According to r2SCAN meta-GGA, a neutral S-site vacancy (site 3 of 4) in Mg3Cd3S4Te2 (Cm) (36 atoms per supercell, pure elements as reference) has a ΔEf of 3.2 eV.

According to PET-OMat-S (machine-learned potential), a neutral As vacancy (site 2 of 4) in GaAl3As4 (R3m) (under -2% of biaxial strain in the (0001) plane ({111} on the underlying cubic axes), 32-atom cell, from the pure elements) has a ΔEf of 3.4 eV.

At the PET-OMat-S (machine-learned potential) level, a neutral H interstitial in Ca2MnPd9 (P4/mmm) (24-atom cell, from the pure elements) shows a ΔEf of -0.6 eV.

According to GGA-PBEsol, a neutral P-site vacancy in BaThP2O8 (C2/c) (48 atoms per supercell, pure elements as reference) (remark: doubtful: the cell isn't fully relaxed) has a ΔEf of 12.0 eV.

At the optPBE-vdW level, a neutral Ga-site vacancy (site 3 of 4) in InGa4AlSb6 (Pm) (24 atoms per supercell, pure elements as reference) (remark: doubtful: it includes the strain energy of another functional's geometry) shows a ΔEf of 1.6 eV.

At the r2SCAN+rVV10 level, a neutral Se vacancy (site 4 of 4) in TaPt3Se8 (P-3m1) (36-atom cell, from the pure elements) shows a ΔEf of 1.9 eV.

According to MACE-MPA-0 (machine-learned potential), a neutral C interstitial defect in Ti5Ru6Al (Immm) (24 atoms per supercell, pure elements as reference) has a ΔEf of 1.8 eV.

At the SCAN+rVV10 level, a neutral Ba-site vacancy in BaRhAl6 (P4/mmm) (32 atoms per supercell, pure elements as reference) (remark: doubtful: it includes the strain energy of another functional's geometry) shows a ΔEf of 3.4 eV.

According to optB88-vdW, a neutral Sb-site vacancy in CaMg2AsSb (P3m1) (45 atoms per supercell, pure elements as reference) (remark: doubtful: it includes the strain energy of another functional's geometry) has a ΔEf of 3.1 eV.

According to optPBE-vdW, a neutral Pd vacancy (next to 2 Al, 6 Au and 5 Pd) in Pd6Au5Al (Immm) (24-atom cell, from the pure elements) (remark: doubtful: it includes the strain energy of another functional's geometry) has a ΔEf of 0.9 eV.

According to r2SCAN meta-GGA, a neutral O interstitial defect in La3SnSb2 (Immm) (30 atoms per supercell, pure elements as reference) has a ΔEf of -3.4 eV.

According to DFT-LDA, a neutral C interstitial defect in Pt9CuIn2 (P4/mmm) (24 atoms per supercell, pure elements as reference) (remark: doubtful: it includes the strain energy of another functional's geometry) has a ΔEf of 0.8 eV.

At the WC level, a neutral Cd-site vacancy (next to 2 Cl and 4 O) in Cd5B3O9Cl (Cm) (36 atoms per supercell, pure elements as reference) (remark: doubtful: it includes the strain energy of another functional's geometry) shows a ΔEf of 4.6 eV.

According to MS2, a neutral C interstitial defect in Mg2Rh2Si (P4/mbm) (40 atoms per supercell, pure elements as reference) (remark: doubtful: it includes the strain energy of another functional's geometry) has a ΔEf of 1.7 eV.

According to HSE06 hybrid DFT, a neutral Cu interstitial defect in HfSn3O8 (P2) (24 atoms per supercell, pure elements as reference) (remark: doubtful: it includes the strain energy of another functional's geometry) has a ΔEf of 4.4 eV.

At the HSE06 hybrid DFT level, a neutral Ge-site vacancy in ordered Sn0.5Ge0.5Se2 (P-42c) (24 atoms per supercell, pure elements as reference) shows a ΔEf of 1.3 eV.

At the r2SCAN meta-GGA level, a neutral Cu-site vacancy (site 1 of 5) in CoAgCu5 (I4mm) (35 atoms per supercell, pure elements as reference) (remark: doubtful: the cells may be in different spin or electronic states, so their differences needn't come from the stated change) shows a ΔEf of 1.1 eV.

According to r2SCAN+D3(BJ)-ATM, neutral antisite Sn on the Si sublattice in ordered Sn0.25Ge0.5Si0.25Se2 (P-4) (48 atoms per supercell, pure elements as reference) has a ΔEf of 0.4 eV.

According to r2SCAN meta-GGA, a neutral C interstitial defect in Sr3LaFe4O12 (Im-3m) (40 atoms per supercell, pure elements as reference) (remark: doubtful) has a ΔEf of 2.5 eV.

According to SCAN+rVV10, a neutral As-site vacancy (site 2 of 5) in In2Ga4As5Sb (Pm) (48 atoms per supercell, pure elements as reference) (remark: doubtful: it includes the strain energy of another functional's geometry) has a ΔEf of 2.6 eV.

At the r2SCAN+SOC level, a neutral N-site vacancy in Zr4N (Pm-3m) (40-atom cell, N-rich growth conditions) shows a ΔEf of 4.2 eV.

According to r2SCAN+D4, a neutral Se-site vacancy (next to 3 Hg and 1 Mg) in ordered Mg0.5Hg0.5Se (Pmn2_1) (32 atoms per supercell, pure elements as reference) has a ΔEf of 2.0 eV.

According to GGA-PBEsol, a neutral P vacancy (site 2 of 4) in In2PAs (Cm) (32-atom cell, from the pure elements) has a ΔEf of 2.3 eV.

At the optB86b-vdW level, a neutral Sr interstitial in SrSnS3 (Cmcm) (30 atoms per supercell, pure elements as reference) (remark: doubtful: it includes the strain energy of another functional's geometry) shows a ΔEf of -0.4 eV.